HISS predicts that an O vacancy with added OH near the interface of SiO2 on Si(001) (model 2) (0.8 Å into the Si from interface 1) (remark: one site in one model; a lower structure may be missing; not checked against measurements) has a passivation reaction energy (exothermic negative), exchanging atoms with H2 and O2 gas molecules, Fermi level at mid-gap of silicon of -3.52 eV and an energy of passivation by H2O with elimination of 1/2 H2 (EF midway between the Si VBM and CBM, negative if exothermic) of -0.76 eV.